First-principles data

| Formula | System | Method | Remark | Ta 4f7/2 XPS shift due to initial-state effects, relative to Ta with 5 bonded Cl neighbors in TaCl5 vapor [eV] |
|---|---|---|---|---|
| bare, unpassivated amorphous InGaZnO4 | Ta atom (bonded to 5 Cl, and to O of the surface) of intact adsorbed TaCl5, adsorbate coverage of 0.86 per nm² | r2SCAN ΔSCF on r2SCAN+rVV10 geometries | not checked against measurements; one small patch, and a learned potential made the glass; partly dissociated, with a bond stretched by over 18%; a bond of the surface opens; less sure for a transition metal in a compound | -0.11 |